First-principles data

As measured, HfO2 (phase not stated) has a thermal conductivity of 1.7 W/(m K). rutile HfO2 (temperature: 300, grain: 20) was studied in hybrid DFT (HSE06), where its lattice thermal conductivity along the c axis at 300 K (BTE, HSE06) equals 36.36 W m-1 K-1.
orthorhombic magnesium cobalt boride Mg2CoB6 in Pmma (spin-orbit: if heavy) was studied in linear response in r²SCAN, where its r2SCAN e-ph coupling parameter λ (incl. SOC correction, if any) equals 0.26.
orthorhombic thallium copper zinc iodide TlCuZnI4 in I222 was studied in DFT (r2SCAN), where its G-modulus equals 8 GPa and its Young's modulus E equals 19 GPa.
MoTe2 in Pmn21 was studied in r²SCAN+rVV10, where its cutoff MFP giving half of the total lattice thermal conductivity at 300 K by the BTE with the r2SCAN meta-GGA equals 59.6 nm and its Γ_4ph/Γ_total of heat-carrying phonons at 300 K (r2SCAN, BTE) equals 2.3 %.